## MnFe5Pd2 [Pmmm], -1% biaxial strain in the (001) plane
GGA-PBEsol results
net magnetic moment μ: 2.2 Bohr magnetons per atom